Computed values

With ωB97M-V//ωB97X-D3(BJ), we obtain for gaseous MnCp(CO)(CNMe) (name: carbonyl(cyclopentadienyl)(methyl isocyanide)manganese) (remark: the singlet is spin-contaminated, so the true gap may differ much; a ground state's spin is unsure) a S–T gap E_singlet − E_triplet (without ZPVE) of 0.34 eV. With B2GP-PLYP-D3(BJ)//ωB97X-D3(BJ), we obtain for gaseous Cr(C6H6)(CO)2 (name: (benzene)dicarbonylchromium) (remark: a ground state's spin is unsure; spin-contaminated) a S–T gap E_singlet − E_triplet (without ZPVE) of -1.10 eV.